Task: estimate the BEEF-vdW result for a neutral hydrogen interstitial (H_i) in Ba-Sn-Bi compound Ba2SnBi2 (P4/mbm, No. 127) (30-atom cell, from the pure elements) (remark: doubtful: it includes the strain energy of another functional's geometry).
Answer: E_form 0.34 eV

Q: What does r2SCAN meta-GGA give for a (010)-oriented double perovskite Ca2AlNbO6 surface (5.4 Å film)?
A: The electron affinity is 1.59 eV.

Task: estimate the mBEEF result for the (110) facet of Cr-Ni compound CrNi4 (I4/m, No. 87) (11.7 Å film) (remark: doubtful: it includes the strain energy of another functional's geometry).
Answer: specific surface energy 2.70 J/m2

Q: What does PET-OMAD-S (machine-learned potential) give for Zn4SbPN6 (Cm, No. 8)?
A: The bulk modulus B is 158 GPa.

Q: What does r2SCAN meta-GGA give for rhodium incorporated on the silicon sublattice (Rh_Si) in Mn5Si3-type Y5Si3 (1 in 12)?
A: The substitution energy E_sub is 0.68 eV.

Task: estimate the r²SCAN+rVV10 result for a sheet of Mn2GeI6 (P-31m) (1 layer) (remark: not the ground state).
Answer: IP 6.05 eV

Task: estimate the HSE06 hybrid DFT result for tellurium incorporated on the antimony sublattice (Te_Sb) in α-magnesium silver antimonide (1 in 8).
Answer: DOS within ~0.4 eV of EF 0.137 states/eV per atom

Task: estimate the PBEsol+DMFT result for the titanium molybdenum carbide Ti4MoC5 (R-3m, No. 166).
Answer: maximum dynamically screened moment of a d shell in the paramagnetic state 0.103 μB and largest instantaneous d-shell magnetic moment 1.724 μB

Q: What does HISS give for tellurium incorporated on the selenium sublattice (Te_Se) in a sheet of HfSe2 (hafnium diselenide) (1 in 32)?
A: The calculated maximum gap around the Fermi energy is 1.641 eV and the calculated energy gap between occupied and unoccupied states is 1.641 eV.

Task: estimate the optPBE-vdW result for RbCdSbCl6 (P312).
Answer: ΔEf -1.41 eV per atom

Task: estimate the DFT-LDA result for FeCo4Ni8 (C2/m).
Answer: DOS within ~0.4 eV of EF 1.215 states/eV per atom, spin polarisation near the Fermi level -57.20 % and largest local magnetic moment (spin contribution) 2.521 μB

Task: estimate the BEEF-vdW result for tin incorporated on the rhodium sublattice (Sn_Rh) in CsCl-type RhIn (Pm-3m, No. 221) (1 in 16) (remark: doubtful: it includes the strain energy of another functional's geometry).
Answer: substitution energy E_sub 2.74 eV